DFT results

| Formula | Symmetry | System | Functional | Result |
|---|---|---|---|---|
| antiferroelectric NaCN | Pmmn | gap: HSE06, wavelength: 589, thickness: 500 | an independent-particle absorption spectrum (r2SCAN, shifted to HSE06's gap) | calculated height of the onset of absorption above the band gap 0.25 eV; spread of the onset of absorption between polarisations 0.19 eV; absorption coefficient at 589 nm 0.00 per μm; limiting solar efficiency of a film 500 nm thick 0.0 %; Abbe number 48.1 |
| RhSbAs | P21/c | gap: own, wavelength: 589, thickness: 500 | DFT (r2SCAN) | calculated height of the onset of absorption above the band gap 0.14 eV; calculated Kane energy of the transition across the least direct gap 0.17 eV; spread of the onset of absorption between polarisations 0.25 eV; absorption coefficient at 589 nm 38.72 per μm; limiting solar efficiency of a film 500 nm thick 9.7 %; refractive index at 589 nm 5.27 |
| S3O8 | P1, No. 1 | gap: HSE06, wavelength: 589, thickness: 500 | an independent-particle absorption spectrum (r2SCAN+rVV10, shifted to HSE06's gap) | calculated height of the onset of absorption above the band gap 0.17 eV; spread of the onset of absorption between polarisations 0.09 eV; absorption coefficient at 589 nm 0.00 per μm; limiting solar efficiency of a film 500 nm thick 0.0 %; refractive index at 589 nm 1.66; birefringence at 589 nm 0.138 |
| Cs3H(SH)2 | C2/m, No. 12 | gap: HSE06, wavelength: 589, thickness: 500 | an independent-particle absorption spectrum (r2SCAN+rVV10, shifted to HSE06's gap) | calculated height of the onset of absorption above the band gap 0.19 eV; refractive index at 589 nm 1.88; birefringence at 589 nm 0.114 |
| Rb2TeI2Cl4 | P-1, No. 2 | gap: HSE06, wavelength: 589, thickness: 500 | an independent-particle absorption spectrum (r2SCAN+rVV10, shifted to HSE06's gap) | calculated height of the onset of absorption above the band gap 0.39 eV; spread of the onset of absorption between polarisations 0.02 eV; absorption coefficient at 589 nm 0.00 per μm; limiting solar efficiency of a film 500 nm thick 5.1 %; refractive index at 589 nm 2.44; birefringence at 589 nm 0.842 |
| SrCu2O2 | I4_1/amd, No. 141 | gap: HSE06, wavelength: 589, thickness: 500 | an independent-particle absorption spectrum (r2SCAN, shifted to HSE06's gap) | calculated height of the onset of absorption above the band gap 0.01 eV; refractive index at 589 nm 2.35; birefringence at 589 nm 0.078 |
| NaLiBe2F6 | C2/c | gap: G0W0, wavelength: 157, thickness: 500 | an independent-particle absorption spectrum (r2SCAN, shifted to G0W0's gap) | calculated height of the onset of absorption above the band gap 0.04 eV; refractive index at 157 nm 1.35; birefringence at 157 nm 0.003 |
| LuAs2P3 | P21/m | gap: G0W0, wavelength: 1064, thickness: 500 | an independent-particle absorption spectrum (r2SCAN, shifted to G0W0's gap) | calculated height of the onset of absorption above the band gap 0.44 eV; absorption coefficient at 1064 nm 1.21 per μm; refractive index at 1064 nm 3.74; birefringence at 1064 nm 0.332 |
| AgMgF5 | C2/c | gap: G0W0, wavelength: 589, thickness: 500 | an independent-particle absorption spectrum (r2SCAN, shifted to G0W0's gap) | calculated height of the onset of absorption above the band gap 0.08 eV; refractive index at 589 nm 1.66; birefringence at 589 nm 0.354 |
| CsYZnTe3 | Cmcm, No. 63 | gap: own, wavelength: 2000, thickness: 500 | r2SCAN+rVV10 | calculated height of the onset of absorption above the band gap 0.21 eV; calculated Kane energy of the transition across the least direct gap 0.00 eV; spread of the onset of absorption between polarisations 0.64 eV; absorption coefficient at 2000 nm 0.00 per μm; limiting solar efficiency of a film 500 nm thick 21.0 % |
| CaTa2O6 | P-31m, No. 162 | gap: HSE06, wavelength: 589, thickness: 500 | an independent-particle absorption spectrum (r2SCAN, shifted to HSE06's gap) | calculated height of the onset of absorption above the band gap 0.05 eV; refractive index at 589 nm 2.02; birefringence at 589 nm 0.146 |
| TlSbSe2 | R3m, No. 160 | gap: HSE06, wavelength: 589, thickness: 500 | an independent-particle absorption spectrum (r2SCAN, shifted to HSE06's gap) | calculated height of the onset of absorption above the band gap 0.18 eV; spread of the onset of absorption between polarisations 0.32 eV; absorption coefficient at 589 nm 48.16 per μm; limiting solar efficiency of a film 500 nm thick 12.6 % |